First-principles data

Task: estimate the DD-r²SCANH result for the magnesium nitride Mg3N2 in Pbcn.
Answer: excess of the least direct gap over the band gap by DD-r2SCANH 0.00 eV

Q: What does DD-r²SCANH with spin-orbit coupling give for corundum-type Lu2S3?
A: The excess of the least direct gap over the band gap by DD-r2SCANH is 0.35 eV.

Q: What does DD-r²SCANH give for Ca2Mg(CO3)3 in C2?
A: The excess of the least direct gap over the band gap by DD-r2SCANH is 0.06 eV.

Task: estimate the DD-r²SCANH with spin-orbit coupling result for perovskite BaSnO3.
Answer: excess of the least direct gap over the band gap by DD-r2SCANH 0.38 eV